Computed values

compound & symmetry & case & theory & result \\
\hline
GeC2N2Se2 & P-1 & - & evGW0@r2SCAN & theoretical smallest valence-to-conduction band gap at the same k-point 3.543 eV \\
antifluorite CMg$_2$ & - & - & hybrid DFT (HSE06) & theoretical smallest valence-to-conduction band gap at the same k-point 2.357 eV \\
Cd$_2$Mg$_3$S$_6$Zn & P-4m2, No. 115 & - & DFT (r2SCAN) & theoretical smallest valence-to-conduction band gap at the same k-point 2.769 eV \\
CsHI$_2$ & I4/mcm, No. 140 & -1.5% uniaxial strain along [100] & hybrid DFT (HSE06) & theoretical smallest valence-to-conduction band gap at the same k-point 4.818 eV; m$_h$* (harmonic average over directions) 1.099 m0; strain energy per atom 0.274 meV/atom; σ (uniaxial, tension positive) -0.134 GPa \\